{"formula": "bilayer of GaSe-type GaInSe2 (Se-Ga-In-Se from the bottom) in AbbA BccB stacking", "case": "stacking written from the bottom layer up, anion sites capitalized", "xc": "optB86b-vdW", "remark": "not checked against measurements", "valence band maximum relative to the vacuum above [eV]": -5.938, "conduction band minimum relative to the vacuum above [eV]": -4.943}
{"formula": "bilayer of GaSe-type Ga2SSe (S-Ga-Ga-Se from the bottom) on ZrS2 in AbC BaaB stacking", "case": "site letters run upward, cations lowercase and anions uppercase, layers constrained to equal in-plane lattice constants", "xc": "optB86b-vdW", "remark": "not checked against measurements", "valence band maximum relative to the vacuum above [eV]": -5.972, "conduction band minimum relative to the vacuum above [eV]": -5.211}
{"formula": "an antiparallel bilayer of GaSe-type AlTe in AbbA CbbC stacking", "case": "sites lettered from the bottom, anions in capitals", "xc": "rev-vdW-DF2", "remark": "not checked against measurements", "valence band maximum relative to the vacuum above [eV]": -5.204, "conduction band minimum relative to the vacuum above [eV]": -3.788}
{"formula": "parallel bilayer of H-WTe2 on GaS in AbbA CaC stacking", "case": "site letters run upward, cations lowercase and anions uppercase, layers constrained to equal in-plane lattice constants", "xc": "HSE06 on r²SCAN+rVV10 geometries", "remark": "not checked against measurements", "valence band maximum relative to the vacuum above (at K) [eV]": -5.025, "share of the valence band maximum on layer 1 from the bottom [%]": 0.00, "share of the valence band maximum on layer 2 from the bottom [%]": 100, "conduction band minimum relative to the vacuum above (at K) [eV]": -3.612, "share of the conduction band minimum on layer 1 from the bottom [%]": 0.00, "share of the conduction band minimum on layer 2 from the bottom [%]": 100}
{"formula": "an antiparallel bilayer of H-WTe2 on ZrS2 in AbC BaB stacking", "case": "sites lettered from the bottom, anions in capitals, strained to a common lattice", "xc": "rev-vdW-DF2", "remark": "not checked against measurements; rough, as the gap is nearly or fully closed", "valence band maximum relative to the vacuum above [eV]": -4.974, "conduction band minimum relative to the vacuum above [eV]": -5.136}
{"formula": "bilayer In₂S₃ in the α-In₂Se₃ structure with oppositely polarized layers (octahedral sides inward, AbBcA BaCcB stacking)", "case": "1 GPa pressure applied perpendicular to the layers, first letter is the lowest site, anion sites in capitals", "xc": "optB86b-vdW", "remark": "not checked against measurements; a layer's own planes slip at some shifts, so it may keep its form only by symmetry", "valence band maximum relative to the vacuum above [eV]": -5.495, "conduction band minimum relative to the vacuum above [eV]": -4.649}